{"compound": "hydroxylated wurtzite ZnO(0001) (5.6 bridging OH nm⁻²)", "system": "reaction O-GaMe2* + H2O → O-GaMe(OH)* + CH4 (co-reactant's ligand exchange; following O-H* + GaMe3 → O-GaMe2* + CH4; the grafted Ga is bonded to one O and one OH of the surface), 1.08 nm² simulation cell", "method": "HSE06-D3(BJ)//r2SCAN+rVV10", "remark": "r2SCAN+rVV10 missed its lab check on barriers; the barrier may be largely the molecule's release from another site; the polar slab has an unscreened field", "activation energy with respect to the adsorbed reactant [eV]": 1.31, "transition state energy with respect to the isolated reactants [eV]": 0.09, "reverse barrier from the adsorbed products [eV]": 1.56, "energetic span of the reaction path, desorption included (largest rise from any state to a later one) [eV]": 1.31}
{"compound": "otherwise H-covered Si(110)", "system": "reaction CH3* + H* → CH4(g) (recombinative desorption) at two bonded surface atoms (Si-CH3 and Ge-H), 1.25 nm² cell", "method": "HSE06-D3(BJ)//r2SCAN+rVV10 with a ωB97M-V cluster correction", "remark": "r2SCAN+rVV10 missed its lab check on barriers; a higher saddle may lie on the way", "E_act [eV]": 2.91, "reverse barrier from the adsorbed products [eV]": 1.49}